Computed values

PBEsol run on InScB₂S₆ in R-3 finished: directionally averaged hole effective mass (harmonic mean) = 0.612 m0
PET-OMAD-S (machine-learned potential) run on Lu₂TaNbO₈ (lutetium tantalum niobium oxide) in Immm, +1.2% uniaxial strain along [001] finished: E(ε) − E(0) = 0.629 meV/atom, axial stress under uniaxial loading (tensile positive) = 1.329 GPa